Ni₂Si in contact with InGaAs₂ (110) by r2SCAN with HSE06 band edges (remark: this method failed a lab check: a barrier's change between two contacts on one III–V crystal; this method failed a lab check: a barrier's change between two nitrides or other such compounds on Si or Ge) → electron Schottky barrier -0.07 eV, hole Schottky barrier 0.59 eV
Os in contact with CdSe (000-1) by r2SCAN with HSE06 band edges (remark: this method failed a lab check: a barrier's change between two contacts on one III–V crystal; this method failed a lab check: a barrier's change between two nitrides or other such compounds on Si or Ge) → electron Schottky barrier -0.21 eV, hole Schottky barrier 1.62 eV
Hf₄CuSi₄ in contact with O-terminated diamond (110) by r2SCAN with HSE06 band edges (remark: this method failed its lab check) → electron Schottky barrier 2.57 eV, hole Schottky barrier 2.73 eV
film of trigonal Ni₂In₃ (01-11) on chalcopyrite CuInTe₂ (110) by r2SCAN+rVV10 with HSE06 band edges (remark: this method failed a lab check: a barrier's change between two metals on one substrate) → electron Schottky barrier 0.30 eV, hole Schottky barrier 0.53 eV
CuZn in contact with Si (110) by r2SCAN with HSE06 band edges (remark: this method failed its lab check) → electron Schottky barrier 0.69 eV, hole Schottky barrier 0.43 eV
VB in contact with β-Ga₂O₃ (001) by r2SCAN with HSE06 band edges (remark: this method failed its lab check) → electron Schottky barrier 0.11 eV, hole Schottky barrier 4.08 eV
NbGe₂ in contact with InGaP₂ (110) by r2SCAN with HSE06 band edges (remark: this method failed a lab check: a barrier's change between two contacts on one III–V crystal; this method failed a lab check: a barrier's change between two nitrides or other such compounds on Si or Ge) → electron Schottky barrier 0.79 eV, hole Schottky barrier 0.95 eV
film of tetragonal Nb₂₁S₈ (110) on B3 AlSb (110) by r2SCAN+rVV10 with HSE06 band edges (remark: this method failed a lab check: a barrier's change between two metals on one substrate) → electron Schottky barrier 0.87 eV, hole Schottky barrier 0.69 eV